DFT results

DD-r2SCANH with spin-orbit coupling gives zinc-blende ZnS a calculated bandgap energy of 3.81 eV. Measurements on it find a band gap of 3.54 eV (zincblende, 300 K, direct).

DFT-PBEsol gives SnRuLa [P4/nmm, no. 129] an atomic volume of 24.4 A^3/atom.

DFT-HSE06 predicts that Bi2HgSe2Cl4 [C2/m] has a calculated bandgap energy of 2.81 eV.

r2SCAN+rVV10 gives MgBaSe2 [Cmc21, no. 36] (remark: without LO-TO splitting) a highest Γ-point phonon frequency of 319 cm⁻¹.

DFT-r2SCAN predicts that Al2NaGe2 [P-3m1, no. 164] has an atomic volume of 22.0 A^3/atom.

DFT-r2SCAN gives BeOs2Si [Fm-3m, no. 225] (wavelength: 400, thickness: 10) a minimum plasma frequency over polarization directions of 8.88 eV, an optical transmission window width above the lowest-energy plasmon of 0.00 eV, a R(400 nm) of 25 %, a plasmonic figure of merit −ε′/ε″ at 400 nm of 0.00, a color coordinate L* of 91 and an a* (+ red, − green) of -12.

r2SCAN, from the optical spectrum predicts that MnSr3N3 [P63/m, no. 176] (wavelength: 800, thickness: 10) has a Drude plasma frequency of 1.63 eV.

DFT-PBE gives VRuSi [Pnma] an atomic volume of 13.7 A^3/atom.

r2SCAN+rVV10, averaged at 300 K gives Sn2TiO4 [P42/mbc, no. 135] an average hole effective mass of 1.14 mₑ.

DFT-r2SCAN gives Chevrel phase InMo6Se8 [R-3] a ρ_calc of 6.74 g cm⁻³, an E_coh per atom of 4.34 eV atom⁻¹ and a density of states at the Fermi level of 0.628 per eV per atom.

r2SCAN+rVV10 predicts that LiNa2SbSe3 [Pna21, no. 33] has a ρ_calc of 3.73 g cm⁻³, a ΔE vs. competing phases of 38 meV atom⁻¹ and an E_coh per atom of 3.09 eV atom⁻¹.

DFT-r2SCAN gives W2HfN [I4/mmm, no. 139] a ΔE vs. competing phases of 11 meV atom⁻¹ and a density of states at the Fermi level of 0.38 per eV per atom.